According to PET-OMat-S (machine-learned potential), trigonal Sc2InAl3N6 (10-10) (space group P31m) (14.8 Å film) has a surface energy of 1.27 J/m2.
According to r2SCAN, hexagonal ScCu2N2Cl (11-20) (space group P-6m2) (6.3 Å film) has a mean distance to the nearest neighbour of 1.997 Å, a distance between the film's outermost nuclei of 6.155 Å and a shortest distance between two atoms of 1.889 Å.
At the LDA level, trigonal Al5GaN6 (space group P31m) (remark: doubtful: it includes the strain energy of another functional's geometry) shows an energy of formation of -1.76 eV/atom.
According to PBEsol, orthorhombic HgZn2SeTe2 (100) (space group Imm2) (4.3 Å film) has a surface energy of 0.23 J/m2.
According to HSE06@PBE, tetragonal HfZrO4 (110) (space group I4_1/a) (3.6 Å film) has a computed band gap of 5.53 eV.
According to PBEsol, the (0001) surface of MnFe2 (space group P-3m1) (9.7 Å film) (remark: doubtful) has a density of states within about 0.2 eV of the Fermi level of 1.288 states/eV per atom, a spin polarisation near the Fermi level of -11.81 % and a largest spin moment on one atom of 2.756 μB.
According to r2SCAN, a (111) film of CaCl2 (about 8 Å thick, with F for the outermost Cl) has an ionization energy of 6.55 eV.
At the PBE+D3(BJ) level, an ultrathin sheet of monoclinic W2SSe3 (space group P2_1/m) (2 layers) (remark: doubtful) shows a mean electron mass of 0.74 m_e.
According to HSE06@PBE, orthorhombic SiO2 (010) (space group Pna2_1) (10.7 Å film) has an electron affinity of 3.90 eV. Experimentally, SiO2 (amorphous) has an electron affinity of 0.9 eV (298 K).
According to r2SCAN+D4, monoclinic Ga3AlN4 (space group C2/m) has a volume of 9.0 Å³/atom.
According to PBEsol, a Se atom occupying a S lattice site in hexagonal NbPbS2 (space group P6_3/mmc) (6.25% Se) (remark: doubtful) has a density of states within about 0.4 eV of the Fermi level of 0.340 states/eV per atom.
At the LDA level, trigonal CdSnPbCl6 (space group P312) shows a mean electron mass of 0.36 m_e.